First-principles data

Ni(111) on ZnO(10−10) (wurtzite structure) by r2SCAN+rVV10 (remark: this method failed a lab check: a work of adhesion's change between two substrates) -> ideal work of separation (W_sep) 1.87 J/m2, W_adh (upper limit 2 × metal surface energy) 1.87 J/m2, wetting angle 104 degrees
Be(0001) on top of Cu(111) by r2SCAN+rVV10 -> separation work 3.52 J/m2, minimum atom–atom distance between film and substrate 2.12 Å, ΔΦ (film relative to the substrate) 0.523 eV
AgCoO2(0001) on top of MoSe2(0001) by r2SCAN+rVV10 -> separation work 0.984 J/m2, minimum atom–atom distance between film and substrate 2.42 Å, interface dipole Δ -0.354 eV
Zr(0001) on top of zinc-blende BN(110) by r2SCAN+rVV10 (remark: this method failed a lab check: work of separation) -> separation work 2.77 J/m2